Calculated properties

bare TiN(100), RuO4 adsorbed on a full inhibitor layer of 1,2,4-triazole (bound by triazole → C2H2N3* + ½ H2; 5.6 per nm²), 1.78 nm² cell by r2SCAN+rVV10 => shortest distance from the molecule's O to an inhibitor's H 2.38 Å, height of the precursor's Ru above the undisturbed layer's top heavy atom 2.3 Å, net Bader charge of the adsorbed molecule -0.13 e
a-Al₂O₃ with a surface OH coverage of 7.2 per nm², W(CO)6 adsorbed on a full inhibitor layer of aniline (bound by aniline + OH* → C6H6N* + H2O; 4.5 per nm²), in-plane cell area 1.11 nm² by r2SCAN+rVV10 (remark: one patch of a glass that a learned potential made; the slab has a lower form) => shortest distance from the molecule's O to an inhibitor's H 2.58 Å, height of the precursor's W above the undisturbed layer's top heavy atom 3.6 Å, net Bader charge of the adsorbed molecule -0.02 e
bare Mo(110), Mo(CO)6 adsorbed on a full inhibitor layer of 1,2,4-triazole (bound by triazole → C2H3N3*; 2.6 per nm²), 1.54 nm² cell by r2SCAN+rVV10 => shortest distance from the molecule's O to an inhibitor's H 2.48 Å, height of the precursor's Mo above the undisturbed layer's top heavy atom 3.5 Å, net Bader charge of the adsorbed molecule -0.06 e
clean Ru(0001), tricarbonyl(trimethylenemethane)ruthenium adsorbed on a full inhibitor layer of acetylacetone (enol) (bound by Hacac → C5H7O2* + ½ H2; 2.5 per nm²), in-plane cell area 1.57 nm² by r2SCAN+rVV10 => shortest distance from the molecule's O to an inhibitor's H 2.35 Å, height of the precursor's Ru above the undisturbed layer's top heavy atom 0.3 Å, net Bader charge of the adsorbed molecule -0.02 e
a-SiO₂ with a surface OH coverage of 4.1 per nm², MoO2Cl2 adsorbed on a full inhibitor layer of butyltrihydroxysilane (bound by Si(nBu)(OH)3 + H* → SiC4H11O2* + H2O; 2.8 per nm²), in-plane cell area 1.45 nm² by r2SCAN+rVV10 (remark: one patch of a glass that a learned potential made; the slab has a lower form) => shortest distance from the molecule's O to an inhibitor's H 1.91 Å, shortest distance from the molecule's Mo to an inhibitor's O 2.26 Å, height of the precursor's Mo above the undisturbed layer's top heavy atom -2.1 Å, net Bader charge of the adsorbed molecule -0.12 e
clean Cu(111), tricarbonyl(trimethylenemethane)ruthenium adsorbed on a full inhibitor layer of 1-hexyne (bound by BuCCH → C6H9* + ½ H2; 6.1 per nm²), in-plane cell area 1.48 nm² by r2SCAN+rVV10 => shortest distance from the molecule's O to an inhibitor's H 2.71 Å, height of the precursor's Ru above the undisturbed layer's top heavy atom 4.0 Å, net Bader charge of the adsorbed molecule -0.01 e
amorphous Si₃N₄ with 4.3×10¹⁴ cm⁻² NH₂ and 4.3×10¹⁴ cm⁻² NH, Mo(CO)6 adsorbed on a full inhibitor layer of benzenethiol (bound by PhSH + NH2* → C6H5S* + NH3; 3.4 per nm²), in-plane cell area 1.16 nm² by r2SCAN+rVV10 (remark: one patch of a glass that a learned potential made; the slab has a lower form) => shortest distance from the molecule's O to an inhibitor's H 2.48 Å, height of the precursor's Mo above the undisturbed layer's top heavy atom 2.1 Å, net Bader charge of the adsorbed molecule -0.03 e
bare W(110), Mo(CO)6 adsorbed on a full inhibitor layer of acetylacetone (enol) (bound by Hacac → C5H7O2* + ½ H2; 2.7 per nm²), 1.48 nm² cell by r2SCAN+rVV10 => shortest distance from the molecule's O to an inhibitor's H 2.67 Å, height of the precursor's Mo above the undisturbed layer's top heavy atom 3.6 Å, net Bader charge of the adsorbed molecule -0.02 e